Computed values

Formula, Space group, Case, Functional, Theoretical ε(lowest unoccupied) − ε(highest occupied) [eV]
Hf2TiVO8, Pmmm, "neutral V-on-Hf antisite (site 2 of 2), 36-atom cell", AK13, 0.000